Q: What does PBEsol on r2SCAN geometries give for Os migration by the vacancy mechanism in NbSi2 (P6222) (on Nb's site, paired with a vacancy of Nb) (remark: not checked against measurements)?
A: The binding energy of the solute–vacancy pair (positive values mean binding) is 0.42 eV.

Task: estimate the PBEsol on r2SCAN geometries result for iridium diffusion by exchange with a vacancy in molybdenum monocarbide (MoC) (#187) (on C's site, paired with a vacancy of C) (remark: not checked against measurements; may not be converged with the cell's size; the host rearranges differently round the pair and the lone vacancy).
Answer: binding energy of the solute–vacancy pair (positive values mean binding) 1.26 eV

Task: estimate the r2SCAN result for silver diffusion by exchange with a vacancy in titanium disilicide (TiSi$_2$) (#63) (on Si's site, paired with a vacancy of Si, axes a < c < b) (remark: not checked against measurements).
Answer: binding energy of the solute–vacancy pair (positive values mean binding) -0.20 eV

Q: What does optB86b-vdW on r2SCAN geometries give for bismuth diffusion by exchange with a vacancy in tantalum(III) nitride (TaN) (#187) (on N's site, paired with a vacancy of N) (remark: not checked against measurements; a structure wasn't relaxed in its final electronic state)?
A: The binding energy of the solute–vacancy pair (positive values mean binding) is 0.52 eV.

Task: estimate the r2SCAN result for Sn migration by the vacancy mechanism in TaC (Fm-3m) (on Ta's site, paired with a vacancy of Ta) (remark: not checked against measurements).
Answer: binding energy of the solute–vacancy pair (positive values mean binding) 0.11 eV

Q: What does PBEsol on r2SCAN geometries give for scandium diffusion by exchange with a vacancy in IrAl (#221) (on Ir's site, paired with a vacancy of Ir) (remark: not checked against measurements; may not be converged with the cell's size)?
A: The binding energy of the solute–vacancy pair (positive values mean binding) is 0.30 eV.

Task: estimate the r2SCAN result for scandium diffusion by exchange with a vacancy in Mo$_3$Al (#223) (on Mo's site, paired with a vacancy of Mo) (remark: not checked against measurements).
Answer: binding energy of the solute–vacancy pair (positive values mean binding) 0.79 eV

Task: estimate the PBEsol on r2SCAN geometries result for Fe migration by the vacancy mechanism in TaB2 (P6/mmm) (on Ta's site, paired with a vacancy of Ta) (remark: not checked against measurements).
Answer: binding energy of the solute–vacancy pair (positive values mean binding) -0.08 eV

Q: What does RPBE on r2SCAN geometries give for molybdenum diffusion by exchange with a vacancy in hafnium(IV) carbide (HfC) (#225) (on Hf's site, paired with a vacancy of Hf) (remark: not checked against measurements)?
A: The binding energy of the solute–vacancy pair (positive values mean binding) is 0.79 eV.

Q: What does r2SCAN give for silver diffusion by exchange with a vacancy in rhodium monosilicide (RhSi) (#62) (on Rh's site, paired with a vacancy of Rh, axes b < a < c) (remark: not checked against measurements)?
A: The binding energy of the solute–vacancy pair (positive values mean binding) is 0.36 eV.

Q: What does optB86b-vdW on r2SCAN geometries give for platinum diffusion by exchange with a vacancy in trinickel silicide (Ni$_3$Si) (#221) (on Ni's site, paired with a vacancy of Ni) (remark: not checked against measurements)?
A: The binding energy of the solute–vacancy pair (positive values mean binding) is 0.21 eV.

Q: What does PBEsol on r2SCAN geometries give for cadmium diffusion by exchange with a vacancy in zirconium(IV) carbide (ZrC) (#225) (on Zr's site, paired with a vacancy of Zr) (remark: not checked against measurements)?
A: The binding energy of the solute–vacancy pair (positive values mean binding) is 3.86 eV.